Calculated properties

Task: estimate the SevenNet-0 (machine-learned potential) result for LaSi2TaO8 (I-4m2).
Answer: isotropic shear modulus μ (Hill approximation) 60.39 GPa, VRH-averaged elastic modulus E 163.1 GPa, second-order elastic constant C$_{11}$ 319.9 GPa, second-order elastic constant C$_{12}$ 67.94 GPa, second-order elastic constant C$_{13}$ 124.9 GPa and second-order elastic constant C$_{33}$ 388.5 GPa

Q: What does MACE-MPA-0+D3(BJ) (machine-learned potential) give for O$_5$SbTa (#26) (remark: doubtful)?
A: The isotropic shear modulus μ (Hill approximation) is 79.72 GPa, the VRH-averaged elastic modulus E is 209.6 GPa, the Hill-averaged Poisson ratio is 0.315, the longitudinal wave velocity of the polycrystalline aggregate is 6.760 km/s, the transverse elastic wave velocity in the polycrystal is 3.514 km/s and the θ$_D$^el is 485.1 K.

Task: estimate the PET-MAD-S 1.6 (machine-learned potential) result for RuP2 (Pnnm) (on the lattice of RuAs2).
Answer: isotropic shear modulus μ (Hill approximation) 115.1 GPa, VRH-averaged elastic modulus E 274.6 GPa, Hill-averaged Poisson ratio 0.193, longitudinal wave velocity of the polycrystalline aggregate 7.531 km/s, transverse elastic wave velocity in the polycrystal 4.647 km/s and θ$_D$^el 594.4 K

Q: What does DFT (PBE) give for AlIn2GaO6 (No. 146)?
A: The isotropic shear modulus μ (Hill approximation) is 76.18 GPa, the VRH-averaged elastic modulus E is 200.0 GPa, the second-order elastic constant C$_{11}$ is 313.4 GPa, the second-order elastic constant C$_{12}$ is 153.2 GPa and the second-order elastic constant C$_{13}$ is 106.6 GPa.

Q: What does PET-OMat-S (machine-learned potential) give for GaLiSTe (#39)?
A: The isotropic shear modulus μ (Hill approximation) is 17.10 GPa and the VRH-averaged elastic modulus E is 42.95 GPa.

Q: What does GFN1-xTB (tight binding) give for ordered GaP$_{0.6}$As$_{0.4}$ (#160)?
A: The isotropic shear modulus μ (Hill approximation) is 35.49 GPa, the VRH-averaged elastic modulus E is 89.83 GPa, the second-order elastic constant C$_{11}$ is 116.6 GPa, the second-order elastic constant C$_{12}$ is 41.26 GPa, the second-order elastic constant C$_{13}$ is 33.60 GPa and the second-order elastic constant C$_{33}$ is 124.3 GPa.

Task: estimate the PET-MAD-S 1.6 (machine-learned potential) result for Cd7SeSTe5 (Cm).
Answer: isotropic shear modulus μ (Hill approximation) 12.89 GPa, VRH-averaged elastic modulus E 34.98 GPa, Hill-averaged Poisson ratio 0.357, longitudinal wave velocity of the polycrystalline aggregate 3.224 km/s, transverse elastic wave velocity in the polycrystal 1.521 km/s and θ$_D$^el 159.3 K

Q: What does PET-OMat-S (machine-learned potential) give for Ag$_2$CdGeSe$_4$ (#1)?
A: The isotropic shear modulus μ (Hill approximation) is 14.26 GPa, the VRH-averaged elastic modulus E is 38.75 GPa, the highest Γ-point phonon frequency of the simulation cell is 260.4 cm^-1 and the ΔE vs. I$\bar{4}$ order is 9.126 meV atom⁻¹.